Computed values

CoLa₃Si₃I in No. 160 / r2SCAN meta-GGA / net magnetic moment: 0.00 μB/atom
ZnBa₂O₂Cl₂ in No. 64 / r2SCAN meta-GGA / net magnetic moment: 0.00 μB/atom
CaYCoRuSi2 in P-4m2 / r2SCAN meta-GGA / net magnetic moment: 0.07 μB/atom
Nd₃Ge₂Si₄N₁₁ in No. 100 / r2SCAN meta-GGA (remark: 4f moments left out) / net magnetic moment: 0.00 μB/atom
lead vanadium oxide (PbV₂O₇) in No. 205 / r2SCAN meta-GGA / net magnetic moment: 0.00 μB/atom
Sr₆GeAsN₂ in No. 31 / r2SCAN meta-GGA (remark: the magnetic order is undecided) / net magnetic moment: 0.04 μB/atom
AgNiO₂ (silver nickelate) in No. 8 / r2SCAN meta-GGA (remark: the magnetic order is undecided) / net magnetic moment: 0.11 μB/atom
K8Sr8PbSn7HCl38F in P1 / r2SCAN meta-GGA / net magnetic moment: 0.00 μB/atom